Within DFT-PBEsol, CuPdCa3(0 1 0) surface (P21/m) (8.3 Å thin film) is found to have a D(E) averaged from about 0.2 eV below to about 0.2 eV above EF of 0.583 states/eV per atom.